DFT results

| formula | space group | system | functional | result |
|---|---|---|---|---|
| SrCuSi | P63/mmc | - | HSE06 | formation energy -0.32 eV atom⁻¹ |
| spinel CuRh₂Se₄ | - | (100) biaxial strain, ε = -2.25% | WC | electronic density of states near the Fermi level (within about 0.4 eV) 0.444 states/eV per atom |
| C₁₀H₄Cl₂N₄Te₄ | #14 | - | LDA | hole conductivity effective mass (directional harmonic mean) 1.863 mₑ |
| Ba₄BiTe₂I | #139 | - | r²SCAN | crystallographic density D_x 5.245 g/cm³; mean nearest-neighbor separation 3.499 Å; lattice constant a 7.099 Å; unit-cell parameter c 14.33 Å; mean distance between the bismuth site and the 6 closest atoms 3.504 Å |
| Ta₂TiSi₂C₅ | #156 | external pressure of 10 GPa | r²SCAN | average volume per atom 11.9 Å³/atom |
| CO₂ | #166 | - | rVV10 | m_e* 0.80 mₑ |
| Cd4Te3S | Amm2 | - | M08-SO | calculated lowest direct bandgap 2.665 eV |
| WTiMo₂Te₈ | #44 | under uniaxial strain of -2.4% in the [010] direction | r2SCAN+rVV10 | electronic density of states near the Fermi level (within about 0.4 eV) 0.351 states/eV per atom; E_strained − E_unstrained 2.061 meV atom⁻¹; stress along the uniaxial loading direction (positive for tension) -0.971 GPa |